Computed values

r²SCAN gives hexagonal NbSi2 a nearest neighbours (Si–Si) of 2.56 Å and a nearest neighbours (Nb–Si) of 2.61 Å. r2SCAN+rVV10 gives orthorhombic Cs2LiCdSb2 (Ibam, No. 72) a nearest neighbours (Cd–Sb) of 2.91 Å, a nearest neighbours (Li–Sb) of 2.93 Å and a nearest neighbours (Cs–Sb) of 3.81 Å. r2SCAN+rVV10 predicts that Sr3Sn2As4 (C2/c) has a nearest neighbours (Sn–As) of 2.56 Å and a nearest neighbours (Sr–As) of 3.09 Å. r²SCAN predicts that trigonal SrIr2As2 (P3221, No. 154) has a nearest neighbours (Ir–As) of 2.36 Å and a nearest neighbours (Sr–As) of 3.17 Å. r²SCAN gives trigonal SrTa2O6 (P-31m, No. 162) a nearest neighbours (Ta–O) of 1.99 Å and a nearest neighbours (Sr–O) of 2.56 Å. r2SCAN+rVV10 predicts that monoclinic Cs6Au2IBr3 (C2/m, No. 12) has a nearest neighbours (Cs–Br) of 3.55 Å, a nearest neighbours (Cs–Au) of 3.60 Å and a nearest neighbours (Cs–I) of 3.74 Å. r²SCAN gives rhombohedral Ti6WIn (R-3m, No. 166) a nearest neighbours (Ti–W) of 2.64 Å, a nearest neighbours (Ti–Ti) of 2.69 Å and a nearest neighbours (Ti–In) of 2.92 Å. r²SCAN gives monoclinic Sr2Rh2Si (C2/c, No. 15) a nearest neighbours (Rh–Si) of 2.37 Å and a nearest neighbours (Sr–Rh) of 3.14 Å.